Calculated properties

Mg2Al2Se5 (P-3m1), +1.5% shear strain between [1-100] and [0001]
functional: DFT (r2SCAN)
electron effective mass: 0.21 electron masses

monoclinic PbHfSiO5 (C2/c), on the lattice of CaHfSiO5
functional: DFT (PBEsol)
electron effective mass: 1.09 electron masses

orthorhombic PbMg2O3 (Immm)
functional: hybrid DFT (HSE06)
electron effective mass: 0.30 electron masses

BaYAlO4 (Imma), on the lattice of BaScAlO4
functional: DFT (r2SCAN)
electron effective mass: 0.65 electron masses

trigonal NaPbLaBr6 (P3)
functional: DFT (PBEsol)
electron effective mass: 1.57 electron masses

tetragonal RbMg4Sb3 (P4/mmm)
functional: DFT (r2SCAN)
electron effective mass: 0.38 electron masses

rhombohedral Mg3Y2O6 (R3m)
functional: optPBE-vdW
remark: doubtful
electron effective mass: 0.68 electron masses

trigonal Mg2Be4Se3Te3 (P3m1), on the lattice of Cd2Be4Se3Te3
functional: DFT (PBEsol)
remark: doubtful: two programs disagree under PBEsol
electron effective mass: 0.23 electron masses

rhombohedral KInBr3 (R3)
functional: r²SCAN+D3(BJ)
electron effective mass: 0.53 electron masses

hexagonal ZnTe (P6_422), -3% biaxial strain in the (10-10) plane
functional: DFT (r2SCAN)
electron effective mass: 0.09 electron masses
experimental value: unstrained ZnTe (F-43m): electron mass 0.12 m_e (weighted average over directions)

cubic Mg6SnO8 (Fm-3m)
functional: hybrid DFT (HSE06)
remark: doubtful: the pseudopotential, basis or grid may have caused an error
electron effective mass: 0.35 electron masses

Ba4SnGe3O12 (P1), -2% biaxial strain in the (001) plane
functional: DFT (PBEsol)
electron effective mass: 0.53 electron masses

HfO2 (P42/nmc)
functional: rev-vdW-DF2
electron effective mass: 0.78 electron masses

CaC4O4 (I41/amd), -1.6% uniaxial strain along [100]
functional: DFT (PBEsol)
electron effective mass: 2.10 electron masses

tetragonal Y2SiCrO8 (I-4), on the lattice of Y2SiMoO8
functional: MGGAC
electron effective mass: 3.06 electron masses

Ag3PSe4 (Pmn21), +3% biaxial strain in the (001) plane
functional: DFT (PBEsol)
remark: doubtful: the gap is so narrow that the bands may be inverted
electron effective mass: 0.13 electron masses